Computed values

## Cs₂KGaSb₂ [Ibam, #72]
r²SCAN+rVV10 results
electrons per atom (filled shells, Ga 4p): 2.0
electrons per atom (filled shells, Sb 5s): 1.6
band centre from the valence band top (filled shells, Sb 5s): -8.14 eV
electrons per atom (filled shells, Sb 5p): 4.2
band centre from the valence band top (filled shells, Sb 5p): -1.17 eV

## C₁₅H₁₀ClN₃O₅ [P1̄, #2]
r²SCAN+rVV10 results
electrons per atom (filled shells, C 2p): 2.6
band centre from the valence band top (filled shells, C 2p): -5.67 eV
electrons per atom (filled shells, H 1s): 0.6
band centre from the valence band top (filled shells, H 1s): -6.61 eV
electrons per atom (filled shells, O 2p): 4.4
band centre from the valence band top (filled shells, O 2p): -4.65 eV

## C₂₆H₁₀N₄S₄ [P1̄, #2]
r²SCAN+rVV10 results
electrons per atom (filled shells, S 3p): 3.8
band centre from the valence band top (filled shells, S 3p): -3.85 eV

## Nd₂(C₂O₄)(HPO₃)₂·4H₂O [P1̄, #2]
r2SCAN meta-GGA results
electrons per atom (filled shells, Nd 5d): 1.1
band centre from the valence band top (filled shells, Nd 5d): -3.29 eV
electrons per atom (filled shells, H 1s): 0.5
band centre from the valence band top (filled shells, H 1s): -5.36 eV
electrons per atom (filled shells, C 2p): 1.8
band centre from the valence band top (filled shells, C 2p): -6.05 eV

## V₄MnRh₅ [P4/mmm, #123]
r2SCAN meta-GGA results
electrons per atom (filled shells, V 3d): 3.8
band centre from the Fermi level (filled shells, V 3d): -2.22 eV
electrons per atom (filled shells, Mn 3d): 5.5
band centre from the Fermi level (filled shells, Mn 3d): -3.11 eV
electrons per atom (filled shells, Rh 4d): 8.3
band centre from the Fermi level (filled shells, Rh 4d): -3.20 eV

## ordered AgTe₀.₂Se₀.₈ [P1̄, #2]
r2SCAN meta-GGA results
electrons per atom (filled shells, Se 4p): 4.7
band centre from the Fermi level (filled shells, Se 4p): -3.09 eV

## KTlGeS₃ [C2/m, #12]
r²SCAN+rVV10 results
electrons per atom (filled shells, K 3p): 6.0
band centre from the valence band top (filled shells, K 3p): -13.25 eV
electrons per atom (filled shells, Tl 6s): 1.9
band centre from the valence band top (filled shells, Tl 6s): -3.87 eV
electrons per atom (filled shells, Tl 6p): 0.9
electrons per atom (filled shells, Ge 4s): 1.2

## Li₃BiZn₂O₆ [C2/m, #12]
r2SCAN meta-GGA results
electrons per atom (filled shells, O 2p): 5.2
band centre from the valence band top (filled shells, O 2p): -2.28 eV

## BaMnB2O5 [P21/c]
r²SCAN+U results
electrons per atom (filled shells, O 2p): 5.1
band centre from the valence band top (filled shells, O 2p): -4.16 eV

## Cs2CuHgBr5 [Cmc21]
r²SCAN+rVV10 results
electrons per atom (filled shells, Br 4p): 5.6
band centre from the valence band top (filled shells, Br 4p): -2.98 eV

## Sc4Ni2ZnGa [R-3m]
r2SCAN meta-GGA results
electrons per atom (filled shells, Sc 3d): 2.0
band centre from the Fermi level (filled shells, Sc 3d): -1.93 eV
electrons per atom (filled shells, Ni 3d): 8.9
band centre from the Fermi level (filled shells, Ni 3d): -1.96 eV
electrons per atom (filled shells, Zn 3d): 9.9
band centre from the Fermi level (filled shells, Zn 3d): -7.46 eV

## MgHfTi [Cmcm, #63]
r2SCAN meta-GGA results
electrons per atom (filled shells, Hf 5d): 3.3
band centre from the Fermi level (filled shells, Hf 5d): -1.77 eV
electrons per atom (filled shells, Ti 3d): 3.0
band centre from the Fermi level (filled shells, Ti 3d): -1.48 eV

## Sc₃Mg₄Au₄ [Immm, #71]
r2SCAN meta-GGA results
electrons per atom (filled shells, Sc 3d): 1.9
band centre from the Fermi level (filled shells, Sc 3d): -1.98 eV
electrons per atom (filled shells, Au 5d): 9.7
band centre from the Fermi level (filled shells, Au 5d): -5.27 eV

## ZrIrAl [Amm2]
r2SCAN meta-GGA results
electrons per atom (filled shells, Zr 4d): 3.0
band centre from the Fermi level (filled shells, Zr 4d): -2.27 eV
electrons per atom (filled shells, Ir 5d): 8.0
band centre from the Fermi level (filled shells, Ir 5d): -3.25 eV
electrons per atom (filled shells, Al 3p): 2.4
band centre from the Fermi level (filled shells, Al 3p): -3.49 eV

## Y₂PdAg₃ [Pmm2, #25]
r2SCAN meta-GGA results
electrons per atom (filled shells, Y 4d): 2.0
band centre from the Fermi level (filled shells, Y 4d): -2.20 eV
electrons per atom (filled shells, Pd 4d): 9.4
band centre from the Fermi level (filled shells, Pd 4d): -2.92 eV
electrons per atom (filled shells, Ag 4d): 9.8
band centre from the Fermi level (filled shells, Ag 4d): -5.10 eV

## C₁₉H₁₄N₄OS [P1̄, #2]
r²SCAN+rVV10 results
electrons per atom (filled shells, C 2p): 2.7
band centre from the valence band top (filled shells, C 2p): -4.73 eV
electrons per atom (filled shells, H 1s): 0.7
band centre from the valence band top (filled shells, H 1s): -5.45 eV
electrons per atom (filled shells, O 2p): 4.6
band centre from the valence band top (filled shells, O 2p): -3.39 eV

## CrAu₈Zn₂ [C2/m, #12]
r2SCAN meta-GGA results
electrons per atom (filled shells, Cr 3d): 5.0
band centre from the Fermi level (filled shells, Cr 3d): -1.47 eV
electrons per atom (filled shells, Au 5d): 9.8
band centre from the Fermi level (filled shells, Au 5d): -4.68 eV
electrons per atom (filled shells, Zn 3d): 10
band centre from the Fermi level (filled shells, Zn 3d): -7.78 eV

## Li₃CrPu₃S₈ [R3̄m, #166]
r2SCAN meta-GGA results
electrons per atom (filled shells, Cr 3d): 4.6
band centre from the Fermi level (filled shells, Cr 3d): -2.39 eV
electrons per atom (filled shells, Pu 6d): 2.1
electrons per atom (filled shells, Pu 5f): 5.2
band centre from the Fermi level (filled shells, Pu 5f): -1.19 eV
electrons per atom (filled shells, S 3p): 4.7

## Lu₃Cu₃Ga₈ [Immm, #71]
r2SCAN meta-GGA results
electrons per atom (filled shells, Lu 5d): 2.3
band centre from the Fermi level (filled shells, Lu 5d): -3.14 eV
electrons per atom (filled shells, Lu 4f): 14
band centre from the Fermi level (filled shells, Lu 4f): -5.43 eV
electrons per atom (filled shells, Cu 3d): 9.7
band centre from the Fermi level (filled shells, Cu 3d): -3.76 eV

## Hf₂ZrNi₂Rh₂As₄ [Pm, #6]
r2SCAN meta-GGA results
electrons per atom (filled shells, Rh 4d): 8.3
band centre from the Fermi level (filled shells, Rh 4d): -2.78 eV
electrons per atom (filled shells, As 4s): 1.5
band centre from the Fermi level (filled shells, As 4s): -12.08 eV
electrons per atom (filled shells, As 4p): 3.7
band centre from the Fermi level (filled shells, As 4p): -4.28 eV

## RhPtBi₂ [Pm, #6]
r2SCAN meta-GGA results
electrons per atom (filled shells, Rh 4d): 8.5
band centre from the Fermi level (filled shells, Rh 4d): -2.10 eV
electrons per atom (filled shells, Pt 5d): 9.1
band centre from the Fermi level (filled shells, Pt 5d): -3.30 eV
electrons per atom (filled shells, Bi 6s): 1.8
band centre from the Fermi level (filled shells, Bi 6s): -11.16 eV

## K₃Y₃ThTe₈ [R3̄m, #166]
r²SCAN+rVV10 results
electrons per atom (filled shells, Te 5s): 1.7
band centre from the valence band top (filled shells, Te 5s): -10.00 eV
electrons per atom (filled shells, Te 5p): 4.7
band centre from the valence band top (filled shells, Te 5p): -1.58 eV

## Ti2CTe2 [P-3m1]
r²SCAN+rVV10 results
electrons per atom (filled shells, Ti 3d): 2.8
band centre from the Fermi level (filled shells, Ti 3d): -2.53 eV
electrons per atom (filled shells, C 2p): 3.4
band centre from the Fermi level (filled shells, C 2p): -3.35 eV
electrons per atom (filled shells, Te 5s): 1.9
band centre from the Fermi level (filled shells, Te 5s): -11.47 eV

## AuScSnTe3 [P21/m]
r²SCAN+rVV10 results
electrons per atom (filled shells, Au 5d): 9.7
band centre from the valence band top (filled shells, Au 5d): -4.56 eV
electrons per atom (filled shells, Sc 3d): 1.8
band centre from the valence band top (filled shells, Sc 3d): -2.53 eV
electrons per atom (filled shells, Sn 5s): 1.9
band centre from the valence band top (filled shells, Sn 5s): -6.38 eV